Calculated properties

CO2 (carbon dioxide) (Pbcn, No. 60), -2.25% equibiaxial strain in (100), other strain components zero; r2SCAN+D3(BJ); hole mass (harmonic mean over directions): 2.885 m_e; energy relative to the unstrained cell: 1.090 meV/atom; mean in-plane stress, positive in tension: -0.596 GPa
K2TiBr4I2 (C2/m, No. 12), at 6 gigapascals; WC; hole mass (harmonic mean over directions): 0.614 m_e
C8H5ClN4 (P-1), at 1.5 GPa; rVV10; hole mass (harmonic mean over directions): 2.157 m_e
Li2HgGeS2Se2 (Fmm2, No. 42), (001)-plane biaxial strain: -2%; GLLB-SC (remark: doubtful); hole mass (harmonic mean over directions): 1.056 m_e
KLa2NbO6 (R3, No. 146); TASK (remark: doubtful); hole mass (harmonic mean over directions): 3.869 m_e
ordered NaAl0.5Ga0.5S0.5Se1.5 (P1, No. 1); WC; hole mass (harmonic mean over directions): 0.581 m_e
C12F8N4S2 (C2/m, No. 12), at 1.5 gigapascals; rVV10 (remark: doubtful: the gap is so narrow that the bands may be inverted); hole mass (harmonic mean over directions): 1.359 m_e
Rb2InGaAs2O (Cm, No. 8), at 2 gigapascals; GLLB-SC (remark: doubtful); hole mass (harmonic mean over directions): 0.455 m_e